Calculated properties

PET-MAD-S 1.6 (machine-learned potential) run on MoW2Ru9 [P-3m1] finished: volume = 14.1 Å³ per atom